Computed values

* C<sub>9</sub>H<sub>13</sub>Cl<sub>3</sub>N<sub>2</sub>O (space group P-1, triclinic): HSE06 calculated E<sub>gap</sub> 4.20 eV
* γ-tellurium dioxide: r2SCAN stiffness coefficient c<sub>44</sub> 46.4 GPa, stiffness coefficient c<sub>55</sub> 42.2 GPa, stiffness coefficient c<sub>66</sub> 28.4 GPa
* Ag<sub>6</sub>SiO<sub>4</sub>(SO<sub>4</sub>) (space group I4<sub>1</sub>/amd, tetragonal): r2SCAN EFG tensor eigenvalue V<sub>zz</sub> for Si 0.21 ×10²¹ V/m², (V<sub>xx</sub> − V<sub>yy</sub>)/V<sub>zz</sub> at the Si site 0.00, EFG tensor eigenvalue V<sub>zz</sub> for S 0.184 ×10²¹ V/m², (V<sub>xx</sub> − V<sub>yy</sub>)/V<sub>zz</sub> at the S site 0.00, S quadrupolar coupling constant C<sub>Q</sub> (absolute value) 0.308 MHz, highest pure quadrupole resonance frequency of sulfur 0.154 MHz
* La<sub>3</sub>AgSiSe<sub>7</sub> (space group P6<sub>3</sub>, hexagonal): r²SCAN shifted to the HSE06 gap calculated offset of the absorption onset above the band gap 0.54 eV, direct absorption onset at α = 10 μm⁻¹ 3.22 eV, direct absorption coefficient at 589 nm 0.00 per μm, η<sub>max</sub> of an ideal 0.5 μm thick solar cell (direct transitions only) 6.8 %
* C<sub>12</sub>H<sub>8</sub>Cl<sub>2</sub>N<sub>2</sub> (space group P2<sub>1</sub>/c, monoclinic): r²SCAN+rVV10 nearest-neighbour C–H distance 1.08 Å, shortest N–N bond length 1.26 Å, shortest C–C bond length 1.38 Å, nearest-neighbour C–Cl distance 1.73 Å
* Li<sub>2</sub>EuHfF<sub>8</sub> (space group I-4, tetragonal): HSE06 calculated minimum direct band gap 3.21 eV, calculated band gap with SOC 2.93 eV
* SrCaPdSi<sub>3</sub> (space group Fmmm, orthorhombic): r2SCAN Re(ε) at 633 nm 2.7, ε″(633 nm) 12
* Mg3Rh4Ge (space group I4/mmm): r2SCAN E<sub>f</sub> -0.62 eV per atom
* Ni<sub>2</sub>FeTe<sub>2</sub> (space group P2<sub>1</sub>/m, monoclinic): r2SCAN nearest-neighbour Ni–Te distance 2.51 Å, shortest Fe–Fe bond length 2.57 Å, nearest-neighbour Ni–Fe distance 2.58 Å
* LiBaBiSe<sub>3</sub> (space group P2<sub>1</sub>/m, monoclinic): HSE06 calculated minimum direct band gap 2.10 eV, calculated band gap with SOC 1.48 eV, calculated lowest direct bandgap including spin-orbit interaction 1.48 eV
* chromium tetraphosphide (space group Cc, monoclinic): r2SCAN E<sub>f</sub> -0.32 eV per atom
* RbBaNbS<sub>4</sub> (space group P2<sub>1</sub>/m, monoclinic): r²SCAN+rVV10 electron occupation of the 4p subshell per rubidium atom 6.0, DOS-weighted average of E − E<sub>VBM</sub> over occupied Rb 4p states -9.68 eV, electron occupation of the 5p subshell per barium atom 6.0, DOS-weighted average of E − E<sub>VBM</sub> over occupied Ba 5p states -11.75 eV, electron occupation of the 4d subshell per niobium atom 3.9, electron occupation of the 3p subshell per sulfur atom 4.8
* strontium thioaluminate (space group Cccm, orthorhombic): r2SCAN dE_g/dP -34.4 meV/GPa, calculated hydrostatic deformation potential of the gap (dE_g/dlnV) 1.32 eV, calculated direct band gap deformation potential ∂E<sub>g</sub>,dir/∂ln V 1.11 eV, bulk modulus 38.5 GPa
* TbNiGe<sub>3</sub> (space group Cmmm, orthorhombic): r2SCAN ε<sub>2</sub>^inter(3 eV) 15, ε<sub>2</sub>^inter(5 eV) 11
* LiMn2Cl6 (space group P1): HSE06 maximum absolute local magnetic moment on Mn (atomic-sphere integration) 4.43 Bohr magnetons
* Pd<sub>5</sub>Zn<sub>3</sub> (space group Pbam, orthorhombic): r2SCAN N(E<sub>F</sub>) 0.26 per eV per atom
* TiNiB3 (space group Cmcm): r2SCAN reflectance at a wavelength of 450 nm 49 %, reflectance at a wavelength of 550 nm 55 %, reflectance at a wavelength of 633 nm 54 %, reflectance at a wavelength of 650 nm 55 %
* IrInGa<sub>2</sub> (space group Cmcm, orthorhombic): r2SCAN λ at the reflectance dip 510 nm, dip reflectance 45 %
* MgTiRh<sub>2</sub> (space group Fm-3m, cubic): r2SCAN average QTAIM atomic volume of Mg 4.9 Å³, average QTAIM atomic volume of Ti 9.5 Å³, average QTAIM atomic volume of Rh 21.8 Å³
* PdAu<sub>2</sub>Zn<sub>2</sub> (space group R-3m, rhombohedral): r2SCAN average interband contribution to Im(ε) in the 800–2500 nm range 35
* MnGa<sub>4</sub>Al (space group I4/mcm, tetragonal): r2SCAN max. atomic-sphere spin moment m<sub>s</sub> 2.76 Bohr magnetons
* Hf<sub>4</sub>Mn (space group I4/m, tetragonal): r2SCAN Re(ε) at 633 nm 5.6, ε″(633 nm) 20
* pyrochlore bismuth pyrotitanate: r2SCAN shear modulus of elasticity 81.2 GPa, E-modulus 213 GPa, Poisson ratio (ν) 0.31, mass density 7.56 g/cm³, bulk modulus 190 GPa, A<sub>U</sub> 0.02
* BaSrAuO<sub>3</sub> (space group C2/m, monoclinic): r2SCAN average QTAIM atomic volume of Ba 23.6 Å³, average QTAIM atomic volume of Sr 16.9 Å³, average QTAIM atomic volume of Au 19.5 Å³, average QTAIM atomic volume of O 14.4 Å³